Task: estimate the PBEsol result for SrAl2C2 (space group P-3m1).
Answer: E_form -0.13 eV/atom

Q: What does r2SCAN give for Ag2SiSe3 (space group Cmc21)?
A: The E_form is -0.32 eV/atom.

Q: What does vdW-DF give for LaIr2Zn2 (space group I4/mmm) (remark: doubtful: it includes the strain energy of another functional's geometry)?
A: The E_form is -0.44 eV/atom.

Q: What does PBEsol give for Zn4SiGeO8 (space group F-43m, #216)?
A: The E_form is -1.80 eV/atom.